First-principles data

| Formula | Space group | Method | Result |
|---|---|---|---|
| LaNiAl4Ge2 | R-3m, No. 166 | r2SCAN meta-GGA | colour CIELAB (L*) 76; colour CIELAB (a*) -2; colour CIELAB (b*) 3; colour CIELAB (C*) 4 |
| Ac2MgZrO6 | P21/c, No. 14 | r2SCAN meta-GGA | mean Bader basin volume (Mg) 4.6 Å³; mean Bader basin volume (Ac) 20.8 Å³; mean Bader basin volume (Zr) 9.7 Å³; mean Bader basin volume (O) 13.8 Å³ |